wurtzite GaN with Yb on 25% of the cation sites, stress-free, one quasi-random Ga36Yb12N48 cell, lowest unconstrained path found for polarization reversal in 48 formula units by GGA-PBEsol (remark: not checked against measurements) -> energy barrier to polarisation reversal, ΔE$_b$ 79.4 meV per formula unit
wurtzite AlN containing 16.7 at.% gadolinium relative to total cations, (0001) film at -1% biaxial strain, one quasi-random Al40Gd8N48 cell, uniform polarization reversal through the layered hexagonal structure by HSE06 on r²SCAN+rVV10 geometries (remark: not checked against measurements) -> energy barrier to polarisation reversal, ΔE$_b$ 486.8 meV per formula unit
scandium-doped wurtzite GaN (50% of cation sites) with dopants filling consecutive basal planes in turn, stress-free, Ga24Sc24N48 cell, uniform polarization reversal through the layered hexagonal structure by r²SCAN+rVV10 (remark: not checked against measurements) -> energy barrier to polarisation reversal, ΔE$_b$ 99.7 meV per formula unit, energy difference between the reversed and initial states at fixed dopant positions 0.0 meV per formula unit
wurtzite GaN containing 4.17 at.% lanthanum relative to total cations, stress-free, one quasi-random Ga46La2N48 cell, lowest unconstrained path found for polarization reversal in 48 formula units by GGA-PBEsol (remark: not checked against measurements) -> energy barrier to polarisation reversal, ΔE$_b$ 100.5 meV per formula unit
ZrO$_2$ (polar orthorhombic Pca2₁) doped with Gd on 6.25% of the cation sublattice and charge-balanced by vacancies on 1.56% of O sites, (001) film at 0% biaxial strain, one quasi-random Zr30Gd2O63 cell, lowest unconstrained path found for polarization reversal in 32 formula units by HSE06 on r²SCAN+rVV10 geometries (remark: not checked against measurements) -> energy barrier to polarisation reversal, ΔE$_b$ 17.9 meV per formula unit
polar orthorhombic (Pca21) ZrO2 with Sc on 6.25% of the cation sites and compensating vacancies on 1.56% of the O sites, (001) film at +2% biaxial strain, one quasi-random Zr30Sc2O63 cell, lowest unconstrained path found for polarization reversal in 32 formula units by r²SCAN+rVV10 (remark: not checked against measurements; the path passes a structure below both polar states) -> energy barrier to polarisation reversal, ΔE$_b$ 15.4 meV per formula unit
Pca2_1 Hf$_{0.5}$Zr$_{0.5}$O$_2$:(Y,Ce) with 6.25% Y and 3.12% Ce on the cation sublattice and 1.56% charge-compensating V_O on the O sublattice, stress-free, one quasi-random Zr15Hf14Y2CeO63 cell, uniform polarization reversal with oxygen crossing the cation planes, through Pbcm by GGA-PBEsol (remark: not checked against measurements) -> energy barrier to polarisation reversal, ΔE$_b$ 146.7 meV per formula unit, energy difference between the reversed and initial states at fixed dopant positions 14.6 meV per formula unit, P$_s$ = ΔP/2 along the c axis 68.0 μC/cm2
wurtzite AlN containing 8.33 at.% gadolinium relative to total cations, stress-free, one quasi-random Al44Gd4N48 cell, uniform polarization reversal through the layered hexagonal structure by LDA (remark: not checked against measurements) -> energy barrier to polarisation reversal, ΔE$_b$ 193.1 meV per formula unit, energy difference between the reversed and initial states at fixed dopant positions 0.6 meV per formula unit
polar orthorhombic (Pca21) HfO2 with Gd on 12.5% of the cation sites, Ti on 6.25% of the cation sites and compensating vacancies on 3.12% of the O sites, stress-free, one quasi-random Hf26Gd4Ti2O62 cell, uniform polarization reversal with the polar and spacer layers swapping roles by r²SCAN (remark: not checked against measurements; the polar phase is strongly distorted) -> energy barrier to polarisation reversal, ΔE$_b$ 54.9 meV per formula unit, energy difference between the reversed and initial states at fixed dopant positions 49.7 meV per formula unit, P$_s$ = ΔP/2 along the c axis 37.3 μC/cm2
wurtzite AlN containing 16.7 at.% lutetium relative to total cations, stress-free, one quasi-random Al40Lu8N48 cell, uniform polarization reversal through the layered hexagonal structure by HSE06 on r²SCAN+rVV10 geometries (remark: not checked against measurements) -> energy barrier to polarisation reversal, ΔE$_b$ 204.8 meV per formula unit
Hf$_{0.5}$Zr$_{0.5}$O$_2$:Te (Pca2₁, Te on 6.25% of cation sites), stress-free, one quasi-random Hf15Zr15Te2O64 cell, lowest unconstrained path found for polarization reversal in 32 formula units by HSE06 on r²SCAN+rVV10 geometries (remark: not checked against measurements) -> energy barrier to polarisation reversal, ΔE$_b$ 59.3 meV per formula unit
Hf-substituted wurtzite GaN (cation-site fraction 12.5%) with compensating cation vacancies (cation-site fraction 4.17%), stress-free, one quasi-random Ga40Hf6N48 cell, lowest unconstrained path found for polarization reversal in 48 formula units by GGA-PBEsol (remark: not checked against measurements) -> energy barrier to polarisation reversal, ΔE$_b$ 82.3 meV per formula unit
polar orthorhombic (Pca21) HfO2 with Yb on 12.5% of the cation sites and compensating vacancies on 3.12% of the O sites, stress-free, one quasi-random Hf28Yb4O62 cell, uniform polarization reversal through the tetragonal structure by HSE06 on r²SCAN+rVV10 geometries (remark: not checked against measurements) -> energy barrier to polarisation reversal, ΔE$_b$ 37.0 meV per formula unit
HfO$_2$ (polar orthorhombic Pca2₁) doped with Sr on 3.12% of the cation sublattice and charge-balanced by vacancies on 1.56% of O sites, (001) film at -3% biaxial strain, one quasi-random Hf31SrO63 cell, uniform polarization reversal with oxygen crossing the cation planes, through Pbcm by r²SCAN (remark: not checked against measurements) -> energy barrier to polarisation reversal, ΔE$_b$ 132.1 meV per formula unit, energy difference between the reversed and initial states at fixed dopant positions -0.1 meV per formula unit, P$_s$ = ΔP/2 along the c axis 64.8 μC/cm2
(Mg, Ta)-codoped w-AlN with Mg on 16.7% and Ta on 8.33% of cation sites, (0001) film at +1% biaxial strain, one quasi-random Al36Mg8Ta4N48 cell, lowest unconstrained path found for polarization reversal in 48 formula units by GGA-PBEsol (remark: not checked against measurements) -> energy barrier to polarisation reversal, ΔE$_b$ 74.8 meV per formula unit
ZrO$_2$:Ti (Pca2₁, Ti on 6.25% of cation sites), (111) film at -3% biaxial strain, one quasi-random Zr30Ti2O64 cell, uniform polarization reversal with oxygen crossing the cation planes, through Pbcm by r²SCAN (remark: not checked against measurements) -> energy barrier to polarisation reversal, ΔE$_b$ 99.6 meV per formula unit, energy difference between the reversed and initial states at fixed dopant positions -7.6 meV per formula unit, P$_s$ = ΔP/2 along the c axis 67.1 μC/cm2
(Zn, Ta)-codoped w-GaN with Zn on 4.17% and Ta on 2.08% of cation sites, stress-free, one quasi-random Ga45Zn2TaN48 cell, uniform polarization reversal through the layered hexagonal structure by GGA-PBEsol (remark: not checked against measurements) -> energy barrier to polarisation reversal, ΔE$_b$ 422.2 meV per formula unit, energy difference between the reversed and initial states at fixed dopant positions 0.6 meV per formula unit, P$_s$ = ΔP/2 along the c axis 132.7 μC/cm2
wurtzite GaN containing 20.8 at.% scandium relative to total cations, stress-free, one quasi-random Ga38Sc10N48 cell, uniform polarization reversal through the layered hexagonal structure by LDA (remark: not checked against measurements) -> energy barrier to polarisation reversal, ΔE$_b$ 289.1 meV per formula unit, energy difference between the reversed and initial states at fixed dopant positions 0.7 meV per formula unit
HfO$_2$ in the polar orthorhombic Pca2_1 structure doped with Sn at 6.25% of cation sites and containing uncompensated O vacancies at 3.12% of O sites, stress-free, one quasi-random Hf30Sn2O62 cell, uniform polarization reversal through the tetragonal structure by LDA (remark: not checked against measurements; the tetragonal structure is distorted) -> energy barrier to polarisation reversal, ΔE$_b$ 78.7 meV per formula unit, energy difference between the reversed and initial states at fixed dopant positions 59.0 meV per formula unit, P$_s$ = ΔP/2 along the c axis 48.4 μC/cm2
polar orthorhombic (Pca21) HfO2, (101) film at -1% biaxial strain, uniform polarization reversal with the polar and spacer layers swapping roles by r²SCAN (remark: not checked against measurements) -> energy barrier to polarisation reversal, ΔE$_b$ 46.1 meV per formula unit, P$_s$ = ΔP/2 along the c axis 54.1 μC/cm2
wurtzite Ga$_{0.75}$Sc$_{0.25}$N with charge-compensating vacancies on 2.08% of cation sites and 2.08% of N sites, stress-free, one quasi-random Ga35Sc12N47 cell, uniform polarization reversal through the layered hexagonal structure by GGA-PBEsol (remark: not checked against measurements) -> energy barrier to polarisation reversal, ΔE$_b$ 228.4 meV per formula unit, energy difference between the reversed and initial states at fixed dopant positions 7.1 meV per formula unit
wurtzite ZnO containing 16.7 at.% beryllium relative to total cations, stress-free, one quasi-random Zn40Be8O48 cell, uniform polarization reversal through the layered hexagonal structure by r²SCAN+rVV10 (remark: not checked against measurements) -> energy barrier to polarisation reversal, ΔE$_b$ 170.3 meV per formula unit, energy difference between the reversed and initial states at fixed dopant positions -0.3 meV per formula unit, P$_s$ = ΔP/2 along the c axis 90.6 μC/cm2
Hf$_{0.5}$Zr$_{0.5}$O$_2$ (polar orthorhombic Pca2₁) doped with Ga on 6.25% of the cation sublattice and charge-balanced by vacancies on 1.56% of O sites, (001) film at -2% biaxial strain, one quasi-random Hf15Zr15Ga2O63 cell, uniform polarization reversal with oxygen crossing the cation planes, through Pbcm by r²SCAN (remark: not checked against measurements) -> energy barrier to polarisation reversal, ΔE$_b$ 132.9 meV per formula unit, energy difference between the reversed and initial states at fixed dopant positions 9.1 meV per formula unit, P$_s$ = ΔP/2 along the c axis 70.4 μC/cm2
HfO$_2$ (polar orthorhombic Pca2₁) doped with Ba on 3.12% of the cation sublattice and charge-balanced by vacancies on 1.56% of O sites, (001) film at -1% biaxial strain, one quasi-random Hf31BaO63 cell, uniform polarization reversal with the polar and spacer layers swapping roles by r²SCAN (remark: not checked against measurements) -> energy barrier to polarisation reversal, ΔE$_b$ 91.6 meV per formula unit, energy difference between the reversed and initial states at fixed dopant positions 32.7 meV per formula unit, P$_s$ = ΔP/2 along the c axis 50.6 μC/cm2